{"formula": "CdGa2SiAs4", "sg": "I-42m", "xc": "PET-OMat-S+D3(BJ) (machine-learned potential)", "bulk modulus [GPa]": 65}
{"formula": "monoclinic ordered AgSbSe₀.₅S₂.₅", "sg": "Cm", "xc": "HSE06 hybrid DFT", "theoretical band gap [eV]": 0.00}